compound, case, functional, remark, Kohn-Sham eigenvalue of the occupied H state minus E_CBM (q = -1) [eV]
interstitial H in amorphous InGaZnO4 (cooled at 3 K/ps), mean over sites, HISS, "a learned potential made the glass; leaves out levels buried in the valence band, so may be too shallow", -2.74